Computed values

zinc blende BiGa / r2SCAN+rVV10 / states at the Fermi level: 0.051 per eV per atom
Ca7Pt4Sn13 [P4/m] / r2SCAN meta-GGA / states at the Fermi level: 0.43 per eV per atom
cubic BiRb3 / r2SCAN shifted to the HSE06 gap + spin-orbit coupling / refractive index at long wavelengths: 2.94 / electronic permittivity: 8.63 / refractive index at 589 nm: 3.28 / onset of direct absorption at 1 per μm: 0.49 eV / calculated onset above band gap: 0.23 eV / onset of direct absorption at 10 per μm: 1.66 eV
Rb4Sc3PuTe8 [R-3m] / r2SCAN+rVV10 / energy of formation: -1.5 eV per atom
Co5Ir4 [I4/mmm] / r2SCAN meta-GGA / states at Fermi level with spin-orbit coupling: 1.09 per eV per atom / cohesive energy with spin-orbit coupling: 5.35 eV/atom
Co5Ni [Cmmm] / r2SCAN meta-GGA / field gradient Vzz (Ni): -1.16 ×10²¹ V/m² / field gradient's asymmetry (Ni): 0.22 / quadrupole coupling size (Ni): 4.53 MHz / highest NQR line (Ni): 2.28 MHz
inverse spinel Fe2NiO4 [Imma] / r2SCAN+U / mean Bader charge (Ni): 1.32 e / mean Bader charge (Fe): 1.87 e / mean Bader charge (O): -1.27 e
AgBr4V [C2/c] / r2SCAN+U+rVV10 / mean electron mass: 5.50 electron masses
FeNi6Pt2 [C2/m] / r2SCAN meta-GGA / energy of formation: -0.1 eV per atom
Ti3PdPt2ZnIn2 [Amm2] / r2SCAN meta-GGA / quadrupole coupling size (Zn): 10.8 MHz / highest NQR line (Zn): 3.06 MHz / field gradient Vzz (In): 7.63 ×10²¹ V/m² / field gradient's asymmetry (In): 0.33 / quadrupole coupling size (In): 143 MHz / highest NQR line (In): 23.5 MHz
LaNiRhY [Amm2] / r2SCAN meta-GGA / absorption of a small sphere in water (400 to 700 nm): 14 μm²/μm³ / absorption of a small sphere in water (700 to 1350 nm): 4.5 μm²/μm³
Ag5Ca2Mg [I4/mmm] / r2SCAN meta-GGA / elastic constant (C11): 105 GPa / elastic constant (C12): 17.1 GPa / elastic constant (C13): 44.7 GPa / elastic constant (C33): 84.1 GPa / elastic constant (C44): 33.1 GPa / elastic constant (C66): 6.4 GPa
Pd4PtAu [P4/mmm] / r2SCAN meta-GGA / reflectance (450 nm): 64 % / reflectance (550 nm): 69 % / reflectance (633 nm): 72 % / reflectance (650 nm): 72 %
La2Rh5SnB2 [P4/mbm] / r2SCAN meta-GGA / reflectance (450 nm): 44 % / reflectance (550 nm): 45 % / reflectance (633 nm): 42 % / reflectance (650 nm): 42 %
GdY2PdPt2In3 [Amm2] / r2SCAN meta-GGA / energy of formation: -1.1 eV per atom
Ag4Al3Mg [C2/m] / r2SCAN meta-GGA / shear modulus: 42.1 GPa / Young's modulus: 109 GPa / Poisson ratio: 0.29 / density: 6.61 g/cm³ / hydrostatic bulk modulus: 84.0 GPa / universal anisotropy index: 0.56
AuF6Zn [R-3] / r2SCAN shifted to the HSE06 gap / refractive index at long wavelengths: 1.94 / electronic permittivity: 3.78 / refractive index at 589 nm: 2.15 / birefringence at long wavelengths: 0.140 / birefringence at 589 nm: 0.321 / onset of direct absorption at 1 per μm: 2.39 eV
AgAuCu2 [Cm] / r2SCAN meta-GGA / volume: 14 Å³ per atom
Am6O12Zr [R-3] / r2SCAN meta-GGA / plasma frequency: 0.68 eV / rms Fermi velocity: 0.70 ×10⁵ m/s / resistivity times mean free path: 79.1 ×10⁻¹⁶ Ω m² / lowest plasma frequency: 0.63 eV / highest plasma frequency: 0.70 eV / resistivity times mean free path along best axis: 74.5 ×10⁻¹⁶ Ω m²
Ge4SnSr2Zn3 [P-4m2] / r2SCAN meta-GGA / reflectance (450 nm): 58 % / reflectance (550 nm): 56 % / reflectance (633 nm): 57 % / reflectance (650 nm): 57 %
CsF5MgRb2 [Immm] / r2SCAN meta-GGA / mean Bader basin volume (Cs): 33.7 Å³ / mean Bader basin volume (Rb): 25.3 Å³ / mean Bader basin volume (Mg): 4.6 Å³ / mean Bader basin volume (F): 15.5 Å³
CeInPt4 [F-43m] / r2SCAN meta-GGA / electrons per atom (filled shells, In 5s): 1.3 / band centre from the Fermi level (filled shells, In 5s): -5.48 eV / electrons per atom (filled shells, In 5p): 1.8 / band centre from the Fermi level (filled shells, In 5p): -3.78 eV
F9MoSn3 [Cc] / r2SCAN+U / energy of formation: -2.5 eV per atom
Ba4Cu3In [Pmm2] / r2SCAN meta-GGA / mean Bader basin volume (Ba): 34.5 Å³ / mean Bader basin volume (Cu): 31.6 Å³ / mean Bader basin volume (In): 41.4 Å³